First-principles data

At the DFT (r2SCAN) level, Ti-site Sb (SbTi) in L12 Pd3Ti (1 in 8) shows a substitution energy of 1.22 eV.